Calculated properties

reactant complex of the gas-phase abstraction WH2Cp2 + CH3 → WHCp2 + CH4, doublet
functional: PW6B95-D3(BJ)//ωB97X-D3(BJ)
remark: not checked against measurements; strong spin-orbit coupling is left out
relative enthalpy ΔH at 298 K (isolated reactants taken as zero): -5.7 kJ/mol

pre-reaction complex of the gas-phase insertion WOF4 + SiCl2 → WO(SiCl2F)F3, singlet
functional: r2SCAN-D4//ωB97X-D3(BJ)
remark: not checked against measurements
relative enthalpy ΔH at 298 K (isolated reactants taken as zero): -37.5 kJ/mol

the product complex of the gas-phase reaction RuO4 + Si(OSiH3)3 → RuO3 + Si(O)(OSiH3)3, doublet; second reactant: a molecular model of an E′ centre, which is a threefold Si with an unpaired electron; surface modeled: silica
functional: r2SCAN-D4//ωB97X-D3(BJ)
remark: not checked against measurements
relative enthalpy ΔH at 298 K (isolated reactants taken as zero): -341.2 kJ/mol

reactant complex of the gas-phase ligand exchange SiH3N(CH3)2 + AlH(CH3)2 → SiH4 + Al(N(CH3)2)(CH3)2, singlet
functional: ωB97M-V//ωB97X-D3(BJ)
remark: not checked against measurements
relative enthalpy ΔH at 298 K (isolated reactants taken as zero): -101.4 kJ/mol

pre-reaction adduct for gas-phase formation of MoO(CH3)Cl3 and SiCl(OSiH3)3 from MoOCl4 and Si(CH3)(OSiH3)3, singlet; second reactant: a molecular model of a methyl; surface modeled: a low-k organosilicate
functional: r2SCAN-D4//ωB97X-D3(BJ)
remark: not checked against measurements
relative enthalpy ΔH at 298 K (isolated reactants taken as zero): -28.8 kJ/mol

exit-channel complex of the gas-phase CuCl + AlI3 → CuI + AlClI2 ligand exchange, singlet
functional: r2SCAN-D4//ωB97X-D3(BJ)
remark: not checked against measurements
relative enthalpy ΔH at 298 K (isolated reactants taken as zero): -235.5 kJ/mol

RhH(CO)4···CH3 pre-reaction complex for gas-phase abstraction leading to Rh(CO)4 + CH4, doublet
functional: r2SCAN-D4//ωB97X-D3(BJ)
remark: not checked against measurements
relative enthalpy ΔH at 298 K (isolated reactants taken as zero): -0.9 kJ/mol

reactant complex of the gas-phase abstraction Ir(EtCp)(cod) + H → Ir(cyclo[C(CHCH3)CHCHCHCH])(cod) + H2, doublet; cod: 1,5-cyclooctadiene
functional: ωB97M-V//ωB97X-D3(BJ)
remark: not checked against measurements
relative enthalpy ΔH at 298 K (isolated reactants taken as zero): 0.9 kJ/mol